Simulation summary

formula	space group	method	remark	calculated HOMO-LUMO gap [eV]
Ba2Sr7	P-31m	HSE06 hybrid DFT	doubtful	0.044